DFT results

optB86b-vdW run on (11-20) rhombohedral Cu2MgSe2 surface in R-3m, 15.7 Å thick film finished: ionization potential = 5.05 eV
r²SCAN run on monoclinic HgCd2Mg3Te6 in Cm, V_Cd^0 (site 1 of 2), 36-atom supercell, referenced to the pure elements finished: formation energy = 3.13 eV
HSE03 run on (010) orthorhombic Pt5Co surface in Cmmm, 11.6 Å thick film finished: magnetic moment = 0.57 μB/atom
r²SCAN+rVV10 run on CoCuIn2 in P4/mmm, Zn substituting for Cu, 1 in 8 finished: density of states within about 0.4 eV of the Fermi level = 0.337 states/eV per atom, net spin moment of the cell = 0.000 μB, largest spin moment on one atom = 1.188 μB
TPSS run on In2GaP2As in I-4m2, (100) surface, 8.2 Å film finished: ionization potential = 5.00 eV
HSE06 run on tetragonal Ga2Fe2YC in P4/mmm, Lu_Y, 1 out of 4 (remark: doubtful: it includes the strain energy of another functional's geometry) finished: substitution energy = 0.23 eV
r²SCAN+SOC run on cubic AgCd3Ca4 in Im-3m finished: computed band gap = 0.00 eV
r²SCAN run on orthorhombic MgCN2 in Pnma finished: volume = 10.6 Å³/atom
r²SCAN run on trigonal Ir2LaMgGe2 in P-3m1, Ba_La, 1 out of 6 finished: lattice constant a = 4.321 Å, lattice constant c = 7.099 Å, mean distance from the doped site to its 14 nearest neighbours = 3.454 Å, change in volume per atom = 1.496 %
rVV10 run on Bi5SbSe2Te7 in Cm, sheet, 1 layer finished: cleavage energy = 0.42 J/m2
optPBE-vdW run on (100) tetragonal GaNi7P2 surface in I4/mmm, 7.2 Å thick film (remark: doubtful: it includes the strain energy of another functional's geometry) finished: surface energy = 1.72 J/m2
r²SCAN run on V2MnCo9 in P4/mmm (remark: doubtful: it includes the strain energy of another functional's geometry) finished: formation energy = 0.02 eV/atom
r²SCAN run on (100) tetragonal NiMnSrGe2 surface in I-4m2, 6.2 Å thick film finished: density of states within about 0.2 eV of the Fermi level = 0.514 states/eV per atom, spin polarisation near the Fermi level = -4.45 %, largest spin moment on one atom = 3.894 μB
PBEsol run on (110) tetragonal NiPt2CoFe4 surface in P4mm, 7.5 Å thick film finished: computed band gap = 0.00 eV
r²SCAN+rVV10 run on TaMoS2Te2 in Pm, neutral Mo interstitial, 24-atom cell (remark: doubtful: the cells may differ in a second way, such as a distortion that only some of them made, so their differences needn't come from the stated change) finished: largest shift of a host atom = 1.016 Å
optB86b-vdW run on tetragonal AuRu2Y3 in P4/mmm finished: density of states within about 0.4 eV of the Fermi level = 0.522 states/eV per atom
HLE17 run on tetragonal PdKCsH2 in I4mm finished: hole mass (harmonic mean over directions) = 2.471 m_e
WC run on monoclinic ordered In0.5Ga0.5P0.75Sb0.25 in Pm, Se_Sb, 1 out of 4 (remark: doubtful: it includes the strain energy of another functional's geometry) finished: substitution energy = -1.32 eV
r²SCAN run on (100) monoclinic Ga2Zn3Ag2 surface in C2/m, 13.0 Å thick film (remark: doubtful) finished: density of states within about 0.2 eV of the Fermi level = 0.327 states/eV per atom
r²SCAN+rVV10 run on (010) monoclinic NaO2Cl surface in C2/c, 12.9 Å thick film finished: ionization potential = 4.46 eV
PBEsol+DMFT run on cubic IrTa3 in Pm-3n, Ti_Ta, 1 out of 24 finished: largest lasting moment of a d shell in the paramagnet = 0.088 μB, largest instantaneous moment of a d shell = 1.584 μB
PET-MAD-S 1.6 (machine-learned potential) run on (001) orthorhombic InBiS3 surface in Pnma, 6.5 Å thick film finished: surface energy = 0.15 J/m2
HSE06 run on tetragonal AuZr4Ge in P4/mcc finished: density of states within about 0.4 eV of the Fermi level = 0.698 states/eV per atom
LDA run on (11-20) hexagonal GaTi4GeN2 surface in P-6m2, 6.0 Å thick film (remark: doubtful: it includes the strain energy of another functional's geometry) finished: surface energy = 2.42 J/m2
HISS run on tetragonal W6TaTi in P4/mmm finished: density of states within about 0.4 eV of the Fermi level = 0.513 states/eV per atom
LDA run on (001) monoclinic VP4 surface in C2/m, 9.8 Å thick film finished: density of states within about 0.2 eV of the Fermi level = 0.440 states/eV per atom
HISS+SOC run on WN2 in P6422, (11-20) surface, 6.8 Å film (remark: doubtful: so small a gap may close between the k-points) finished: computed band gap = 0.09 eV
HSE06 run on (001) tetragonal VMg4O5 surface in I4/m, 6.4 Å thick film (remark: not the ground state) finished: surface energy = 1.02 J/m2
HSE06 run on Y3PtAu2In3 in P-62m, (10-10) surface, 13.3 Å film (remark: doubtful) finished: density of states within about 0.2 eV of the Fermi level = 0.519 states/eV per atom
HISS run on (110) cubic NiRh2Ge surface in Fm-3m, 6.2 Å thick film finished: work function = 4.50 eV
PET-OMat-S (machine-learned potential) run on (100) tetragonal MnAuCs2Br6 surface in I4/mmm, 15.4 Å thick film finished: surface energy = 0.05 J/m2
r²SCAN run on Ba3MgAg3 in P-1, neutral Mg vacancy, 28-atom cell, from the pure elements finished: formation energy = 0.65 eV